Computed values

The reaction Cd* + F* + Sn(acac)2(g) → Cd(acac)* + SnF(acac)(g) at a top Cd atom (originally bonded to 7 F) on (111) CdF2 surface (periodic surface cell, 1.50 nm² in area) was studied in rev-vdW-DF2//r²SCAN+rVV10 (remark: not checked against measurements), where its ligand uptake energy (negative = exothermic) equals -0.08 eV. (Sc, Mo)-codoped t-Hf0.5Zr0.5O2 (P42/nmc) with dopants on 12.5% and 6.25% of cation sites, respectively (zero stress, one Hf13Zr13Sc4Mo2O64 special quasirandom structure (SQS)) was studied in HSE06 (remark: not checked against measurements; the tetragonal cell is distorted, and is tetragonal only on average), where its orientationally averaged ε_∞ equals 4.63. rock-salt SrO with 2 Mg for Sr in 16 formula units (one quasi-random cell, stress-free, space group Cm) was studied in PBEsol (remark: not checked against measurements), where its lowest optical phonon frequency ω(Γ) for the 32-atom cell with no LO-TO correction equals 42 cm^-1 and its Gamma-point frequency of the top optical branch (32-atom cell, nonanalytic term omitted) equals 453 cm^-1. Within RPBE//r²SCAN+rVV10, the etch step (*Ge)2(*GeH)Ge• + CH3Cl(g) → (*Ge)2(*GeH)GeCl + CH3(g) (the dangling bond taking Cl from CH3Cl) on Ge(100)-(2×1), with one H on each dimer atom (1.28 nm² cell) (remark: not checked against measurements) is found to have a ΔE_ads prior to reaction (< 0 when bound) of 0.19 eV, an energy of reaction for infinitely separated reactants and products of 0.21 eV, a reaction energy ΔE_r (free reactants to adsorbed products, desorption excluded) of 0.25 eV and a desorption energy E_des of the volatile product of -0.04 eV. Ag in solid solution in cubic trinickel silicide [Pm-3m, No. 221] (rich limits from the elemental reference phases or the onset of spontaneous vacancy formation, neglecting secondary compound phases) was studied in r²SCAN (remark: this method missed its lab check; this route is in doubt), where its activation energy for Ni-vacancy-mediated diffusion at equilibrium under Ni-rich conditions, referenced to the most stable site equals 2.80 eV and its activation energy for Ni-vacancy-mediated diffusion at equilibrium under Si-rich conditions, referenced to the most stable site equals 1.91 eV. Within HSE06 ΔSCF on r²SCAN+rVV10 geometries, a C atom (bonded to 3 H and C) of intact adsorbed HNEtMe on bare (0001) surface of α-Al2O3 (at a coverage of 0.73/nm²) (remark: not checked against measurements) is found to have a core-level C 1s binding-energy shift (relative to C bonded to 3 H and C in gaseous HNEtMe) of -0.25 eV. Within HSE06, interstitial N near the interface of amorphous SiO2 on amorphous InGaZnO4 (1.8 Å into the amorphous InGaZnO4 from interface 2, bonded to 1 Ga + 2 O at charge +3, bonded to 1 In + 1 O + 1 Si + 1 Zn at charge -1) (remark: one site in one model; shallow levels aren't counted; a more oxidized form may be more stable) is found to have a lowest-formation-energy charge state with the Fermi level at the valence band edge of amorphous InGaZnO4 of 3 e and a most stable charge state when E_F lies at the CBM of a-InGaZnO4 of 0.00 e. The etch step (*Si)3CF + HF(g) → (*Si)2CHF + *SiF (HF breaking the C-Si back bond) on 4H-SiC(000-1), with one F on each top C atom (0.98 nm² cell) was studied in HSE06-D3(BJ)//r²SCAN+rVV10 (remark: not checked against measurements; on the hexagonally stacked one of this polytype's two terraces; other bonds change too), where its reaction energy from separated reactants to product equals 2.61 eV. A surface Si atom (bonded to 3 N, and to C of the adsorbate; 0.2 Å below the adsorbate-free surface's top heavy atom) beside intact adsorbed GaEt3 on bare (0001) face of beta-Si3N4 (at a coverage of 0.67/nm²) was studied in r²SCAN on r²SCAN+rVV10 geometries (remark: the surface is metastable, as it has a lower form; partly dissociated, with a bond stretched by over 18%; at best metastable, as a reacted form is lower), where its Bader charge on Si in the ground state equals 2.99 e and its final-state partial charge on Si from Bader analysis, including the charge of the core hole equals 2.68 e. Within r²SCAN, an ordered alloy formed by replacing 1 out of every 8 N atoms with P in titanium(III) nitride [Fm-3m, No. 225] (neutral Ti8N7P cell of symmetry Fm-3m, in tension along [100], other stresses relaxed) is found to have a [010] lateral strain at a longitudinal tensile strain of 1% of -0.2 %, a [010] lateral strain at a longitudinal tensile strain of 2.5% of -0.4 %, a [010] lateral strain at a longitudinal tensile strain of 5% of -0.8 %, a [010] lateral strain at a longitudinal tensile strain of 7.5% of -1.2 %, a [010] lateral strain at a longitudinal tensile strain of 10% of -1.5 % and a [010] lateral strain at a longitudinal tensile strain of 12.5% of -1.8 %. A germanium divacancy in zinc-blende GeSi (ordered compound, not a random alloy, M_tot(q = 0) = 0 μB, M_tot(q = -1) = 1 μB) was studied in HSE06 (remark: the same atoms are lower as another defect; the spin is unsure; may be a broken-symmetry spin state; other motions may carry the capture; such barriers missed their lab check, and real ones can be far lower), where its Marcus barrier for conduction-band electron capture by the 0 charge state equals 0.42 eV. Within DD-PBE0, substitutional Cl at the O site in a-InGaZnO with In:Ga:Zn = 10:1:1 (on a threefold-coordinated O site with In neighbors at 2.01, 2.12 and 2.14 Å in the pristine host) (remark: a learned potential made the glass; not checked against measurements; one site in one model; includes a lasting rearrangement of the glass) is found to have a Fermi level, counted upwards from the conduction band minimum, at which the ion takes two electrons and parts into a neutral O vacancy and a distant ion (charge +1) of 0.22 eV. The reaction O-H* + Al(OMe)3 → O-Al(OMe)2* + MeOH (first ligand exchange) on α-cristobalite SiO2(101) with a single-silanol surface concentration of 4.9 × 10¹⁴ cm⁻² (simulation box cross-sectional area: 1.63 nm2) was studied in r²SCAN+rVV10, where its slab HOMO energy vs. vacuum before reaction equals -8.31 eV, its energy of the slab's lowest unoccupied state relative to the vacuum level before reaction equals -1.59 eV and its change in outward electric dipole moment per cell on forming the activated complex from the unreacted surface equals 0.34 e Å. interstitial H in amorphous In-Sn-Zn oxide (In:Sn:Zn = 4:1:1) (18 sampled sites that can trap electrons, Fermi level at the conduction band minimum) was studied in DD-PBE0 (remark: a learned potential made the glass; not checked against measurements), where its fraction of sites with stable charge state +1 equals 100 %. The reaction Al(CF3COO)* + F* + CF3COOH(g) → Al(CF3COO)2* + HF(g) at the added Al atom (originally bonded to 5 F) on α-AlF3(01-12) with one added AlF3 unit (1.92 nm² cell) was studied in rev-vdW-DF2//r²SCAN+rVV10 (remark: not checked against measurements; a state may be metastable), where its ligand uptake energy (negative = exothermic) equals -0.72 eV. Al incorporated on the La sublattice complexed with Y incorporated on the La sublattice in hexagonal lanthanum sesquioxide [P-3m1, No. 164] (charge +1, spin 1/2, about C1 symmetry, nucleus: Al with 4 O at 1.80 to 1.81 Å, part of the defect, 3.58 Å from the atom with the most spin) was studied in PBEsol on HSE06 geometries (remark: a lower, rearranged state exists; the isotropic part lacks core polarization), where its isotropic ²⁷Al HFCC equals -0.47 MHz and its axial part b of the aluminum-27 hyperfine interaction (A∥ = A_iso + 2b) equals 0.34 MHz.